First-principles data

According to HSE06, a neutral Ti vacancy in TiAu2Sn (P4/mmm) (32-atom cell) has a DOS near E_F (about ±0.4 eV) of 0.487 states/eV per atom. At the PBEsol level, a neutral In-on-Zr antisite (site 2 of 2) in Zr3In (P63/mmc) (32-atom cell) (remark: doubtful: the average over energy may be far from the value at the Fermi level itself, and can even change the other way) shows a DOS near E_F (about ±0.4 eV) of 0.957 states/eV per atom. At the PBEsol level, Mn2FeSi (I4/mmm) (remark: doubtful) shows a DOS near E_F (about ±0.4 eV) of 0.925 states/eV per atom, a DOS spin polarization near E_F of 73.02 % and a maximum spin magnetic moment on a single atom of 2.329 μB. According to HSE06, BaMg2Ag4 (I4/mmm) has a DOS near E_F (about ±0.4 eV) of 0.338 states/eV per atom. At the r2SCAN+D3(BJ) level, Bi1 Mg6 Sn5 (Immm, #71) shows a DOS near E_F (about ±0.4 eV) of 0.405 states/eV per atom. At the MVS level, Al2 Co1 Ru1 (P4mm, #99) shows a DOS near E_F (about ±0.4 eV) of 0.597 states/eV per atom. At the PBEsol level, As incorporated on the Ge sublattice (As_{Ge}) in Ge1 Hf1 Pd1 (P63mc, #186) (1 in 12) shows a DOS near E_F (about ±0.4 eV) of 0.286 states/eV per atom. According to HSE06, neutral B in an interstitial position (B_{i}) in Ag6 Al1 Cu5 (Amm2, #38) (36-atom cell) has a DOS near E_F (about ±0.4 eV) of 0.242 states/eV per atom. According to r2SCAN+SOC, Pb incorporated on the Al sublattice (Pb_{Al}) in MoSi2-type Au2Al (1 in 9) has a DOS near E_F (about ±0.4 eV) of 0.271 states/eV per atom. At the r2SCAN+SOC level, Cu2 Sn1 Te3 (Cm, #8) shows a DOS near E_F (about ±0.4 eV) of 0.173 states/eV per atom. According to HISS+SOC, C substituting for N (site 2 of 3) in Ti2W3N5 (P-6m2) (1 in 20) has a DOS near E_F (about ±0.4 eV) of 0.161 states/eV per atom. At the HSE06 level, Ge substituting for Si in Ti6GaSi (P-6m2) (1 in 6) shows a DOS near E_F (about ±0.4 eV) of 0.519 states/eV per atom.